DFT results

barium manganese tin oxide Ba₄MnSn₃O₁₂ [Im3̄m], (110) facet, top layer half a layer of O, then Ba₂MnSnO₂, from the bulk band edges | HSE06 hybrid DFT | ionization potential 7.0 eV
α-selenium dioxide, (201) facet, top layer O, then Se, from the bulk band edges | HSE06 hybrid DFT | ionization potential 8.4 eV
bismuth scandium molybdenum oxide BiScMoO₆ [P3̄1c], (101̄2) facet, top layer 2 O, then O, from the bulk band edges | HSE06 hybrid DFT | ionization potential 6.8 eV
lanthanum aluminum chromium sulfide La₃AlCrS₇ [P2₁], (001) facet, top layer S, then S and La, from the bulk band edges | r2SCAN meta-GGA | ionization potential 4.6 eV
Sc2Si9B36C [Cm], (20-1) surface, ending in Si3B3C over Si, from the bulk band edges | HSE06 hybrid DFT | ionization potential 5.4 eV
barium gallium aluminum selenide BaGaAlSe₄ [P4/nbm], (110) facet, top layer half a layer of Ba, then Se, from the bulk band edges | r2SCAN+rVV10 | ionization potential 4.2 eV
ordered CdSn₀.₅Si₀.₅As₂ [I4̄], (101) facet, top layer Cd, then As and Sn, from the bulk band edges | HSE06 hybrid DFT | ionization potential 5.1 eV
lanthanum cobalt aluminum sulfide La₃CoAlS₇ [P6₃], (101̄0) facet, top layer S, then 2 Co, from the bulk band edges | HSE06 hybrid DFT | ionization potential 6.9 eV